* bismuth indium sulfide (BiInS3) (Pnma): r2SCAN, of the electrons alone, at long wavelengths refractive index anisotropy (Δn) 0.253, index of refraction (n) 2.906
* NiNaSbO4 (Pmc2_1): a learned potential, Reuss's bound at 300 K, on a structure that the potential relaxed and DFT didn't Reuss-averaged bulk modulus BR at 300 K (ML potential) 122.4 GPa
* calcium hafnium oxide (CaHfO3) (R-3), temperature: 300: Boltzmann equation in the hybrid HSE06 average κL at 300 K (HSE06, BTE) 9.28 W/(m·K), min. principal κL (300 K, BTE, HSE06) 7.61 W/(m·K), highest-to-lowest directional ratio of lattice thermal conductivity κl at 300 K obtained by solving the BTE with HSE06 1.33, average fractional linewidth Γ/ω at T = 300 K from the HSE06 phonon BTE 1.76 %, HSE06 BTE fraction of phonon thermal conductivity arising from intermode tunneling at 300 K 3.12 %
* Ba3BN3 (Cmcm): DFT (r2SCAN) density 5.24 g/cc, E_hull (compound itself excluded from the hull) 4 meV/atom